First-principles data

TiB2 (P6/mmm), Ga migration by the interstitial mechanism by PBEsol on r2SCAN geometries (remark: not checked against measurements; may not be converged with the cell's size) -> transition-state solution energy of Ga, highest saddle, vs. elemental bulk Ga 11.99 eV